When RbKH2Cl4 (space group I422) is calculated with AFQMC, the cohesive energy is 2.913 eV atom⁻¹. We ran AFQMC on AsTeCl (space group #12) and found that its cohesive energy is 2.550 eV atom⁻¹.